Computed values

formula	symmetry	system	functional	mean outward relaxation of the nearest neighbours around the defect [Å]	largest displacement of a host atom [Å]
Al2B3N5	R3m	neutral Al vacancy (site 1 of 2), 40-atom cell	DFT (PBEsol)	0.054	0.137